First-principles data

cubic GdIn3 (space group Pm-3m), (110) face, outermost layer half a layer of In, subsurface GdIn
functional: r²SCAN
surface energy: 0.92 J m-2

monoclinic KCrP2S7 (space group C2), (10-1) face, outermost layer S, subsurface S, P, S, KCrS3, S and P
functional: r²SCAN
surface energy: 0.26 J m-2

monoclinic Sr(XeF2)3(PF6)2 (space group C2/m), (001) face, outermost layer F, subsurface F (out of Xe2F), F2P, F, F, 2 F, 2 Xe (out of Xe2F), 2 F, Sr and 2 F
functional: r2SCAN+rVV10
surface energy: 0.24 J m-2

Hf4ZrN5 (space group I4/m), (110) surface, ending in half a plane of ZrN over HfN
functional: r²SCAN
surface energy: 2.33 J m-2

TlPbI3 (space group Cmcm), (010) surface, ending in half a plane of Tl over 2 I
functional: r2SCAN+rVV10
surface energy: 0.24 J m-2

tetragonal SrCuF4 (space group I4/mcm), (112) face, outermost layer F, subsurface 2 F, F and Sr2Cu2
functional: r²SCAN
surface energy: 0.65 J m-2

tetragonal FeNi4 (space group I4/m), (101) face, outermost layer half a layer of Fe, subsurface Ni
functional: r²SCAN
surface energy: 2.61 J m-2

cubic Sr2CoTaO6 (space group Fm-3m), (110) face, outermost layer half a layer of O, subsurface Sr2CoTaO2
functional: r2SCAN+U
surface energy: 1.80 J m-2

monoclinic Mg(NO3)2·2H2O (space group P21/c), (001) face, outermost layer O, subsurface half a layer of O and N
functional: r2SCAN+rVV10
surface energy: 0.43 J m-2

YIrSi (space group Pnma), (101) surface, ending in Y2Si over Ir
functional: r²SCAN
surface energy: 1.31 J m-2

trigonal FeCoAl (space group P3m1), (11-20) face, outermost layer FeCoAl, subsurface FeCoAl
functional: r²SCAN
surface energy: 2.18 J m-2

rock-salt cesium hydride, (110) face, outermost layer CsH, subsurface CsH
functional: r2SCAN+rVV10
surface energy: 0.29 J m-2